Calculated properties

[DFT-PBE] α-Ti (P63/mmc), Zr substituting for Ti, 1 in 36: substitution energy E_sub = 0.2 eV
[PBE+D3] Bi3Te2S (P-3m1), I replacing S (I_S), on 1 of 6 sublattice sites (remark: doubtful: it includes the strain energy of another functional's geometry): substitution energy E_sub = -0.1 eV
[DFT-r2SCAN] AuCu3-type LaTl3, Hg replacing Tl (Hg_Tl), on 1 of 24 sublattice sites: substitution energy E_sub = 0.0 eV
[DFT-r2SCAN] SrPd3O4 (Pm-3n), N substituting for O, 1 in 16: substitution energy E_sub = 3.2 eV
[DFT-PBEsol] LiH2OBr (Cmcm), Se replacing Br (Se_Br), on 1 of 8 sublattice sites: substitution energy E_sub = 2.9 eV
[PBE+D3(BJ)] Al2SbAs (P-4m2), Se substituting for As, 1 in 8 (remark: doubtful: it includes the strain energy of another functional's geometry): substitution energy E_sub = 0.4 eV
[PET-OMat-S (machine-learned potential)] KAgGeF6 (F-43m), Sb replacing Ge (Sb_Ge), on 1 of 4 sublattice sites: substitution energy E_sub = 1.3 eV
[DFT-r2SCAN] ordered Hf0.75Zr0.25N (P4/mmm), Ta replacing Zr (Ta_Zr), on 1 of 4 sublattice sites: substitution energy E_sub = 1.9 eV
[DFT-PBE] LiO4Br, Cl replacing Br (Cl_Br) in a sheet, on 1 of 4 sublattice sites (remark: doubtful: it includes the strain energy of another functional's geometry): substitution energy E_sub = -1.4 eV
[PET-MAD-S 1.6 (machine-learned potential)] ZnGePAs (R3m), Ga substituting for Zn, 1 in 7: substitution energy E_sub = -0.3 eV
[DFT-r2SCAN] C15 Mg2La (Fd-3m), Cd substituting for Mg, 1 in 16: substitution energy E_sub = -0.5 eV
[DFT-PBEsol] CdTe (P3m1), Bi replacing Te (Bi_Te), on 1 of 18 sublattice sites: substitution energy E_sub = 1.9 eV
[PET-OMAD-S (machine-learned potential)] InAlPSb (R3m), Se replacing Sb (Se_Sb), on 1 of 7 sublattice sites: substitution energy E_sub = -1.2 eV
[MACE-MPA-0 (machine-learned potential)] CoNiSi (F-43m), Ge replacing Si (Ge_Si), on 1 of 8 sublattice sites: substitution energy E_sub = 0.4 eV
[MACE-MPA-0 (machine-learned potential)] Ga6P3Sb2As (P1), In replacing Ga (In_Ga) (site 1 of 3), on 1 of 18 sublattice sites: substitution energy E_sub = 0.4 eV
[PET-OMat-S (machine-learned potential)] CoNiCu2 (P4mm), Au replacing Cu (Au_Cu) (next to 8 Cu and 4 Ni), doped at 1 in 18, biaxially strained by -3.6% in the (001) plane: substitution energy E_sub = 0.7 eV
[DFT-PBEsol] SiC (P3m1), P replacing C (P_C) (site 2 of 5), on 1 of 20 sublattice sites (remark: doubtful): substitution energy E_sub = 2.3 eV
[PBE+D2] Si2GeN4 (P2_1/m), Se replacing N (Se_N) (site 3 of 4), on 1 of 16 sublattice sites (remark: doubtful: it includes the strain energy of another functional's geometry): substitution energy E_sub = 4.6 eV
[MACE-MPA-0 (machine-learned potential)] SnReS4 (P-6m2), Br replacing S (Br_S) (next to 3 Re), on 1 of 16 sublattice sites (remark: doubtful: it includes the strain energy of another functional's geometry): substitution energy E_sub = 0.3 eV
[DFT-PBEsol] ordered Sn0.2Si0.3Ge0.5 (I-4m2), Al replacing Si (Al_Si) (site 1 of 2), on 1 of 9 sublattice sites: substitution energy E_sub = 0.2 eV
[PBE+D3(BJ)] ordered Sb2Se0.5Te2.5 (P2/m), P replacing Se (P_Se), on 1 of 4 sublattice sites (remark: doubtful): substitution energy E_sub = 1.0 eV
[DFT-PBE] PtSeTe (P3m1), Sb replacing Te (Sb_Te), on 1 of 9 sublattice sites: substitution energy E_sub = 0.1 eV
[PBE+D3] ordered Ge1.5Si1.5C (P3m1), Sb replacing Ge (Sb_Ge) (next to 1 Ge and 3 Si), on 1 of 12 sublattice sites (remark: doubtful: it includes the strain energy of another functional's geometry): substitution energy E_sub = 1.3 eV
[DFT (LDA)] ε-GaTe, Br replacing Te (Br_Te) (site 1 of 2), on 1 of 16 sublattice sites (remark: doubtful: it includes the strain energy of another functional's geometry): substitution energy E_sub = 0.1 eV